Formula & Space group & Theory & Average volume per atom [Å3/atom] \\
\hline
Ga$_4$B$_2$As$_3$Sb$_3$ & P3m1 & MACE-MPA-0 (machine-learned potential) & 23.1 \\